DFT results

HSE06 with spin–orbit coupling run on MoN2 [P-6m2], holes finished: thermoelectric power at 900 K and a carrier density of 1e+18 cm⁻³ = 539 uV/K, thermoelectric power at 900 K and a carrier density of 1e+19 cm⁻³ = 346 uV/K, thermoelectric power at 900 K and a carrier density of 1e+20 cm⁻³ = 176 uV/K
r²SCAN+U and HSE06 run on Al7 Bi4 Fe1 O18 [P2] finished: wavenumber ν̃ of the most intense IR line = 692 1/cm, integrated intensity of the strongest infrared absorption band = 2901 km/mol, total integrated IR intensity = 25848 km/mol, highest polar LO phonon frequency = 952 1/cm